Formula  Symmetry  System  Theory  Remark  Result
tetragonal Sr2GaTaO6  I4/m  O vacancy (VO), crystallographic site 4e at (0, 0, 0.25), synthesis conditions most favoring the defect  r²SCAN with HSE06 band edges  further charges may be stable  formation energy with Fermi level at valence band top (charge +2) -4.80 eV; formation energy with Fermi level at valence band top (charge +1) -1.31 eV; formation energy with Fermi level at valence band top (charge 0) 2.14 eV; formation energy with Fermi level at valence band top (charge -1) 7.01 eV; formation energy with Fermi level at valence band top (charge -2) 12.05 eV
monoclinic SrYF5  C2/c  Sr-site Li (LiSr), growth conditions giving the lowest defect formation energy  r²SCAN with HSE06 band edges  further charges may be stable  formation energy with Fermi level at valence band top (charge +1) 1.96 eV; formation energy with Fermi level at valence band top (charge 0) 1.25 eV; formation energy with Fermi level at valence band top (charge -1) 3.73 eV